DFT results

With PBEsol, we obtain for CdHg2ZnTe2S2 (Cm, No. 8) a cell volume per atom of 27.8 Å³/atom. Calculations on CGeSi4 (Cm) with PET-OMat-S (machine-learned potential) yield an E_form of 0.18 eV atom⁻¹. Calculations on CaGa2SiN4 (I-42m) (at 12 GPa) with r2SCAN-L yield a cell volume per atom of 10.8 Å³/atom. With PET-OMat-S (machine-learned potential), we obtain for Co4Ti3Al (Im-3m) a bulk modulus K of 162 GPa.